Computed values

Task: estimate the HSE06 result for Ba2Bi2O7 (C2/m) ((010) in-plane biaxial strain of -2.4%).
Answer: computed electronic band gap 2.61 eV

Task: estimate the MS-PBEl result for Au2Ga2Sr (P4/nmm).
Answer: density of states within about 0.2 eV of the Fermi energy 0.426 states/eV per atom

Q: What does r²SCAN+D3(BJ) give for Al3Ga5S3Se5 (P3m1) (+1.5% uniaxial deformation along [1-100], cell otherwise fixed)?
A: The strain energy is 1.623 meV atom⁻¹ and the uniaxial normal stress (compression negative) is 1.604 GPa.

Q: What does PET-OMat-S (machine-learned potential) give for In2O4Yb (C2/m)?
A: The arithmetic mean of the Voigt and Reuss shear moduli is 39.07 GPa, the E_VRH is 104.4 GPa, the maximum zone-centre vibrational frequency of the computational cell is 536.5 cm⁻¹, the Poisson's ratio (Hill) is 0.337, the longitudinal wave speed cL in a polycrystal is 4.681 km/s and the transverse elastic wave velocity in the polycrystal is 2.323 km/s.